With r2SCAN, we obtain for Mg2Ta2O7 [P-1] a highest polar longitudinal frequency of 950 cm-1.
Calculations on Na2SrMg(PO4)2 [C2/c] with r2SCAN yield a highest polar longitudinal frequency of 1176 cm-1.
With r²SCAN+rVV10 and HSE06, we obtain for RuCu2O5 [P4mm, No. 99] a highest polar longitudinal frequency of 1030 cm-1.
With r²SCAN+U and HSE06, we obtain for YFeF5 [C2/c] a highest polar longitudinal frequency of 630 cm-1.
With r2SCAN, we obtain for AlCsSiO4 [Pna21, No. 33] a highest polar longitudinal frequency of 1162 cm-1.
With r2SCAN, we obtain for AlGaZnS4 [I-4, No. 82] a highest polar longitudinal frequency of 481 cm-1.
With r²SCAN+rVV10 and HSE06, we obtain for C10H8Cl2MnN2 [Pban, No. 50] a highest polar longitudinal frequency of 3173 cm-1.
With r2SCAN, we obtain for PtK2 [Fm-3m, No. 225] a highest polar longitudinal frequency of 122 cm-1.
With r2SCAN, we obtain for ReBaH9 [Cmcm, No. 63] a highest polar longitudinal frequency of 2137 cm-1.
Calculations on AlCdCuTe3 [Cm, No. 8] with r²SCAN and r²SCAN+rVV10 yield a highest polar longitudinal frequency of 341 cm-1.
With r2SCAN, we obtain for Cd2P2O7 [P-1, No. 2] a highest polar longitudinal frequency of 1211 cm-1.
With r2SCAN, we obtain for KHC4O4Cl2 [P1, No. 1] a highest polar longitudinal frequency of 2132 cm-1.
With r²SCAN+U and PBEsol+U, we obtain for FeBi3O7 [P21, No. 4] a highest polar longitudinal frequency of 640 cm-1.
Calculations on Tl6TeO6 [R-3, No. 148] with r2SCAN yield a highest polar longitudinal frequency of 572 cm-1.
Calculations on InCd2AgS4 [I-42m, No. 121] with r²SCAN and r²SCAN+rVV10 yield a highest polar longitudinal frequency of 337 cm-1.
With r²SCAN and r²SCAN+rVV10, we obtain for AuK3Se2 [R-3c, No. 167] a highest polar longitudinal frequency of 252 cm-1.
Calculations on SnCs2Se3 [C2/m, No. 12] with r²SCAN and r²SCAN+rVV10 yield a highest polar longitudinal frequency of 283 cm-1.
Calculations on Al7Te10 [R32, No. 155] with r²SCAN and r²SCAN+rVV10 yield a highest polar longitudinal frequency of 378 cm-1.
With r2SCAN, we obtain for Li2CdSnS4 [Pmn21] a highest polar longitudinal frequency of 418 cm-1.
With r2SCAN, we obtain for SrSc2F8 [C2/m] a highest polar longitudinal frequency of 574 cm-1.
Calculations on Ga4SbAs3 [P-43m] with r²SCAN and r²SCAN+rVV10 yield a highest polar longitudinal frequency of 273 cm-1.
Calculations on alpha-Al2O3 [R-3c, No. 167] with r2SCAN yield a highest polar longitudinal frequency of 906 cm-1.
With r2SCAN, we obtain for MgAg2SiSe3S [Cm, No. 8] a highest polar longitudinal frequency of 496 cm-1.
With r2SCAN, we obtain for ReCsOF6 [P21/c, No. 14] a highest polar longitudinal frequency of 1052 cm-1.
Calculations on ordered GeTe0.875Se0.125 [R3m, No. 160] with r²SCAN and r²SCAN+rVV10 yield a highest polar longitudinal frequency of 191 cm-1.
With r2SCAN, we obtain for Ca4OCl6 [P63mc, No. 186] a highest polar longitudinal frequency of 476 cm-1.
Calculations on Y2Na2B2TeO10 [P21/c, No. 14] with r2SCAN yield a highest polar longitudinal frequency of 1463 cm-1.
Calculations on AlInTe3 [Cc, No. 9] with r²SCAN and r²SCAN+rVV10 yield a highest polar longitudinal frequency of 362 cm-1.
Calculations on ordered Ga1.5Al0.5O3 [R-3, No. 148] with r2SCAN yield a highest polar longitudinal frequency of 759 cm-1.
With r²SCAN and PBEsol+U, we obtain for VCrS3 [P21/m, No. 11] a highest polar longitudinal frequency of 421 cm-1.
Calculations on HfTl2Se3 [P21/m, No. 11] with r²SCAN and r²SCAN+rVV10 yield a highest polar longitudinal frequency of 217 cm-1.
Calculations on C14H8CuF4N4O4 [P-1] with r²SCAN+rVV10 and HSE06 yield a highest polar longitudinal frequency of 3312 cm-1.